{"formula": "monoclinic ZrO2", "case": "substitutional N impurity at the O site, charge +2, spin 1/2, on the O site with 3 Zr at a mean 2.09 Å, about C1 symmetry, nucleus: O with 1 N at 1.38 Å and 3 Zr at 2.29 to 2.30 Å, 1.38 Å from the atom with the most spin", "xc": "HSE06 hybrid DFT", "net p spin on the atom (in its PAW sphere) [electrons]": 0.093}
{"formula": "quartz (SiO2)", "sg": "P3221", "case": "interstitial C atom, charge -1, spin 1/2, about C1 symmetry, nucleus: O with 2 Si at 1.62 to 1.63 Å, 2.76 Å from the atom with the most spin", "xc": "HSE06 hybrid DFT", "net p spin on the atom (in its PAW sphere) [electrons]": 0.009}
{"formula": "alpha-Al2O3", "sg": "R-3c", "case": "defect pair of a substitutional C impurity at the Al site and an O self-interstitial, charge +2, spin 1/2, about C1 symmetry, nucleus: O with 1 O at 1.40 Å and 3 Al at 1.93 to 2.09 Å, 3.22 Å from the atom with the most spin", "xc": "HSE06 hybrid DFT", "net p spin on the atom (in its PAW sphere) [electrons]": 0.023}
{"formula": "beta-Si3N4", "case": "substitutional Mn impurity at the Si site, charge -2, spin 5/2, about Cs symmetry, nucleus: N with 2 Si at 1.65 Å and 1 Mn at 1.98 Å, 1.98 Å from the atom with the most spin", "xc": "HSE06 hybrid DFT", "net p spin on the atom (in its PAW sphere) [electrons]": 0.019}
{"formula": "monoclinic HfO2", "sg": "P21/c", "case": "substitutional Fe impurity at the Hf site, charge -2, spin 2, about C1 symmetry, nucleus: O with 2 Hf at 1.98 to 2.05 Å and 1 Fe at 2.09 Å, 2.09 Å from the atom with the most spin", "xc": "HSE06 hybrid DFT", "net p spin on the atom (in its PAW sphere) [electrons]": 0.023}
{"formula": "HfZrO4", "sg": "Pc", "case": "vacancy of Hf next to a vacancy of O, polar orthorhombic phase, Hf and Zr in alternate (001) planes, charge -1, spin 1/2, on the O site with 2 Hf and 1 Zr at a mean 2.11 Å, about C1 symmetry, nucleus: O with 2 Zr at 2.10 Å, 1 O at 2.22 Å and 1 Hf at 2.70 Å, with the most spin", "xc": "HSE06 hybrid DFT", "remark": "this charge is never the stable one", "net p spin on the atom (in its PAW sphere) [electrons]": 0.574}
{"formula": "sinoite (Si2N2O)", "case": "substitutional Fe impurity at the Si site, charge 0, spin 2, about C1 symmetry, nucleus: N with 2 Si at 1.70 Å and 1 Fe at 1.88 Å, 1.88 Å from the atom with the most spin", "xc": "HSE06 hybrid DFT", "net p spin on the atom (in its PAW sphere) [electrons]": 0.110}
{"formula": "InGaZnO4", "sg": "P2/m", "case": "substitutional Ag impurity at the Ga site, Ga and Zn ordered in rows, charge -1, spin 1/2, about Cs symmetry, nucleus: O with 1 Ag at 2.09 Å and 3 In at 2.16 to 2.19 Å, 2.09 Å from the atom with the most spin", "xc": "HSE06 hybrid DFT", "net p spin on the atom (in its PAW sphere) [electrons]": 0.101}
{"formula": "β-Ga2O3", "case": "substitutional Cu impurity at the Ga site, charge -1, spin 1/2, on the Ga site with 6 O at a mean 2.00 Å, about C1 symmetry, nucleus: O with 3 Ga at 1.85 to 2.07 Å and 1 Cu at 1.99 Å, 1.99 Å from the atom with the most spin", "xc": "HSE06 hybrid DFT", "net p spin on the atom (in its PAW sphere) [electrons]": 0.053}
{"formula": "wurtzite ZnO", "case": "substitutional Mn impurity at the Zn site, charge +2, spin 3/2, about Cs symmetry, nucleus: O with 1 Mn at 1.82 Å and 3 Zn at 2.04 to 2.12 Å, 1.82 Å from the atom with the most spin, mean of 2 alike", "xc": "HSE06 hybrid DFT", "net p spin on the atom (in its PAW sphere) [electrons]": 0.035}
{"formula": "α-GaN", "case": "defect pair of a substitutional Al impurity at the Ga site and a vacant Ga site, charge -1, spin 1, about C1 symmetry, nucleus: N with 3 Ga at 1.92 to 1.93 Å, with the most spin, mean of 2 alike", "xc": "HSE06 hybrid DFT", "net p spin on the atom (in its PAW sphere) [electrons]": 0.535}
{"formula": "wurtzite AlN", "sg": "P63mc", "case": "Al on N's site, charge +1, spin 3/2, about C3v symmetry, nucleus: N with 4 Al at 1.88 to 1.89 Å, 2.95 Å from the atom with the most spin, mean of 3 alike", "xc": "HSE06 hybrid DFT", "net p spin on the atom (in its PAW sphere) [electrons]": 0.055}
{"formula": "rock-salt MgO", "case": "substitutional N impurity at the O site, charge 0, spin 1/2, about D3d symmetry, nucleus: N with 6 Mg at 2.13 to 2.14 Å, part of the defect and with the most spin", "xc": "HSE06 hybrid DFT", "net p spin on the atom (in its PAW sphere) [electrons]": 0.504}
{"formula": "hexagonal La2O3", "sg": "P-3m1", "case": "C on La's site, charge +3, spin 1, about C1 symmetry, nucleus: O with 5 La at 2.58 to 2.81 Å and 3 O at 2.73 to 2.92 Å, 4.26 Å from the atom with the most spin", "xc": "HSE06 hybrid DFT", "remark": "a lower, rearranged state exists; not fully relaxed", "net p spin on the atom (in its PAW sphere) [electrons]": 0.702}
{"formula": "HfSiO4", "sg": "I41/amd", "case": "vacancy of Si, charge +1, spin 3/2, about Cs symmetry, nucleus: O with 1 O at 1.31 Å and 2 Hf at 2.15 to 2.79 Å, 5.59 Å from the atom with the most spin", "xc": "HSE06 hybrid DFT", "remark": "this charge is never the stable one; a lower, rearranged state exists; the state is in doubt; the ground state is unsure", "net p spin on the atom (in its PAW sphere) [electrons]": 0.387}
{"formula": "bixbyite In2O3", "case": "substitutional N impurity at the O site, charge 0, spin 1/2, about C1 symmetry, nucleus: O with 4 In at 2.17 to 2.21 Å, 2.84 Å from the atom with the most spin", "xc": "HSE06 hybrid DFT", "net p spin on the atom (in its PAW sphere) [electrons]": 0.031}